intermetallic TiPt2CuAl2 (space group P2/m) | GGA-PBEsol | mean density of states in a window of roughly ±0.4 eV centred on EF 0.444 states/eV per atom
Ta4SiSe8 (space group F-43m), As substituting for Si, 1 in 4 | GGA-PBEsol | ΔE_sub 0.14 eV
potassium gold antimonide (K2AuSb) (space group Cmcm), Ge_{Sb}, site fraction 1/8 | MS1 | net spin magnetisation per cell 1 Bohr magnetons | maximum spin magnetic moment on a single atom 0.212 Bohr magnetons
Hg3S2Se (space group P3m1) | PET-OMat-S+D3(BJ) (machine-learned potential) | K0 52 GPa